Simulation summary

A15 vanadium-gallium / PBE0 / V/N: 14.7 Å3/atom
1T-chromium ditelluride in P-3m1 / r²SCAN+D3 (remark: D3 may have made this false) / V/N: 25.7 Å3/atom